When monoclinic KHS₃ (#4) is calculated with r²SCAN, the electron effective mass at 10° from the c axis is 1.5 m0, the electron m* (∥ b) is 1.6 m0 and the electron effective mass at 10° from the normal to the bc plane is 3.3 m0.